Calculated properties

Ce2PdIn8 (space group P4/mmm, No. 123) was studied in PBEsol+SOC, where its near-Fermi-level density of states (DOS, window half-width ≈ 0.4 eV) equals 1.525 states/eV per atom, its maximum atom-resolved spin moment equals 0.460 Bohr magnetons and its magnitude of the largest atomic orbital magnetic moment equals 0.346 Bohr magnetons. Co10CuPd (space group Cm, No. 8) was studied in DFT-LDA, where its near-Fermi-level density of states (DOS, window half-width ≈ 0.4 eV) equals 1.066 states/eV per atom, its spin polarization ratio near the Fermi energy equals -39.99 % and its maximum atom-resolved spin moment equals 1.608 Bohr magnetons. Within BEEF-vdW, SrPd4O8 (space group R-3m) (+3% biaxial strain in the (0001) plane, other dimensions held) (remark: doubtful: the average over energy may be far from the value at the Fermi level itself, and can even change the other way) is found to have a near-Fermi-level density of states (DOS, window half-width ≈ 0.4 eV) of 0.753 states/eV per atom. ordered Ta0.25Nb0.75Au2 (space group Immm, No. 71) was studied in HISS, where its near-Fermi-level density of states (DOS, window half-width ≈ 0.4 eV) equals 0.212 states/eV per atom. Within GFN1-xTB (tight binding), VMo3S7Se (space group Cm, No. 8) is found to have a near-Fermi-level density of states (DOS, window half-width ≈ 0.4 eV) of 0.555 states/eV per atom. Within optPBE-vdW, Cd3Zn4S3Se4 (space group R3m, No. 160) (remark: doubtful) is found to have a near-Fermi-level density of states (DOS, window half-width ≈ 0.4 eV) of 0.283 states/eV per atom. Within DFT (PBEsol), Ir3RuO8 (space group Immm, No. 71) (+1% strain applied along the [100] axis) is found to have a near-Fermi-level density of states (DOS, window half-width ≈ 0.4 eV) of 0.466 states/eV per atom, a strain energy per atom of 1.654 meV per atom and a uniaxial stress (tension positive) of 5.101 GPa. TaPt4S6Se4 (space group P3m1, No. 156) was studied in r2SCAN+rVV10, where its near-Fermi-level density of states (DOS, window half-width ≈ 0.4 eV) equals 0.190 states/eV per atom. Within r2SCAN+SOC, Au8Zn2Al (space group C2/m, No. 12) (biaxially strained by -2% in the (100) plane) is found to have a near-Fermi-level density of states (DOS, window half-width ≈ 0.4 eV) of 0.263 states/eV per atom. Within r2SCAN-L, TaMo3Se6Te2 (space group Cm, No. 8) (+2% strain applied along the [100] axis) is found to have a near-Fermi-level density of states (DOS, window half-width ≈ 0.4 eV) of 0.397 states/eV per atom. Within DFT (PBEsol), TiVMn4 (space group P-3m1, No. 164) is found to have a near-Fermi-level density of states (DOS, window half-width ≈ 0.4 eV) of 1.404 states/eV per atom. NpAlGa (space group P6/mmm, No. 191) (P6/mmm-type order, 40% pairs of dissimilar atoms) was studied in DFT-LDA, where its near-Fermi-level density of states (DOS, window half-width ≈ 0.4 eV) equals 1.699 states/eV per atom, its spin polarization ratio near the Fermi energy equals 25.01 %, its maximum atom-resolved spin moment equals 2.734 Bohr magnetons and its energy per atom referenced to the P6/mmm-ordered phase with 20% unlike pairs equals 25.59 meV per atom.